Computed values

GGA-PBE run on Ru3Sb (space group Pm-3m), neutral Ru-on-Sb antisite, 32-atom cell, Sb-rich (remark: doubtful: it includes the strain energy of another functional's geometry) finished: E_f = -2.93 eV
GGA-PBEsol run on cadmium telluride (CdTe) finished: longitudinal acoustic velocity (polycrystalline average) = 3.203 km/s, aggregate shear-wave velocity V_S = 1.546 km/s, Debye temperature Θ_D from the average sound velocity = 159.3 K [experimental value: longitudinal speed of sound = 3.4 km/s (zincblende, 300 K), transverse speed of sound = 1.7 km/s (zincblende, 300 K), Debye temperature = 162.7 K (single crystal, from elastic constants)]
PBE+D3(BJ) run on rhombohedral Bi (space group R-3m), (0001) surface, 11.6 Å film (remark: doubtful: it includes the strain energy of another functional's geometry) finished: surface energy γ = 0.43 J m-2 [experimental value: Bi (phase not stated): mean surface energy = 0.55 J/m² (523 K)]
GGA-PBEsol run on NaAgClBr (space group R3m) finished: a-axis lattice constant = 4.058 Å, unit-cell parameter c = 19.11 Å, density = 4.500 g/cc, average nearest-neighbour interatomic distance = 2.791 Å, shortest nearest-neighbor distance = 2.783 Å
MACE-MPA-0 (machine-learned potential) run on ordered Ta₀.₅Nb₀.₅N (space group P-6m2, #187) finished: enthalpy of formation = -1.09 eV per atom
LDA run on BiSb₃SeTe₅ (space group Cm, #8), nanosheet, 2-layer stack finished: calculated band gap = 0.31 eV
r²SCAN run on Zr₂TiN₃ (space group Immm, #71) (remark: doubtful: it includes the strain energy of another functional's geometry) finished: excess enthalpy over a mechanical mixture of Fm-3m ZrN and Fm-3m TiN = 49.58 meV/atom
r2SCAN+rVV10 run on NiPS₄ (space group C2/m, #12), nanosheet, 1 monolayer finished: net spin moment = 0.17 μB per atom
GGA-PBE run on Ga3Al3P4Sb2 (space group Pmm2), Te substituting for Sb (next to 4 Ga), 1 in 4 (remark: doubtful: it includes the strain energy of another functional's geometry) finished: substitution energy = 0.47 eV
GGA-PBE run on corundum vanadium sesquioxide, (0001) surface plane, d_slab = 9.5 Å finished: DOS near E_F (about ±0.2 eV) = 0.493 states/eV per atom, spin polarization near the Fermi level = 71.55 %, largest single-site spin moment (m_max) = 2.021 μB
r²SCAN run on LiF (space group Fm-3m), (110) surface, 12.9 Å film finished: average nearest-neighbour interatomic distance = 1.941 Å, vertical distance between the film's topmost and bottommost nuclei = 11.21 Å, shortest nearest-neighbor distance = 1.872 Å
LDA run on Sc₈InGaAl₂N₁₂ (space group P-1, #2), neutral scandium monovacancy (site 1 of 4), 24-atom cell, chemical potentials of the pure elements (remark: doubtful: it includes the strain energy of another functional's geometry) finished: E_f = 9.93 eV
GGA-PBEsol run on Ba₃AlAs₃ (space group Cmce, #64), barium-site strontium (7-fold site), 1 out of 12 finished: a-axis lattice constant = 19.67 Å, unit-cell parameter b = 6.795 Å, unit-cell parameter c = 13.17 Å, mean distance between the dopant and its 7 nearest neighbours = 3.351 Å, change in average atomic volume = -0.906 %
PET-OMat-S (machine-learned potential) run on Sc₂Hf₅ZrN₂ (space group Amm2, #38) finished: aggregate shear-wave velocity V_S = 2.543 km/s, Debye temperature Θ_D from the average sound velocity = 317.3 K
GGA-PBE run on HfVTe₄ (space group P2/m, #10) finished: net spin moment = 0.23 μB per atom
LDA run on ordered Hg₀.₅Cd₀.₅S (space group Cm, #8), neutral sulfur monovacancy (site 1 of 6), 36-atom cell, chemical potentials of the pure elements (remark: doubtful: it includes the strain energy of another functional's geometry) finished: E_f = 2.42 eV